DFT results

Task: estimate the B3LYP-D4/C-PCM with no outer waters result for Ga(HP2O7)(OH)(H2O)3⁻ (aq) (octahedral, singlet, ligand bound by 2 phosphoryl O, protonated at phosphoryl O; ligand, in any protonation state: pyrophosphate).
Answer: shortest bond length from Ga to the ligand's phosphoryl O 1.953 Å, longest bond length from Ga to the ligand's phosphoryl O 1.978 Å, bond length from Ga to hydroxide 1.907 Å, shortest bond length from Ga to water 2.051 Å and longest bond length from Ga to water 2.082 Å